Simulation summary

| Formula | Symmetry | Case | Method | Largest S–ligand distance in the first coordination shell [Å] | Volume change [%] |
|---|---|---|---|---|---|
| MoReS4 | P2_1/m | at 8 GPa | r2SCAN+D3(BJ) | 2.469 | -10.62 |